Simulation summary

At the DFT (LDA) level, NaAgZnSnS4 (space group I-4) shows a volume per atom of 22.7 Å³ per atom.
At the HSE12s+SOC level, diniobium nitride (space group P63/mmc) shows a volume per atom of 13.3 Å³ per atom.